## BaSrTiZrO6 [Pmmm]
DFT (LDA) results
effective mass of electrons: 0.57 m_e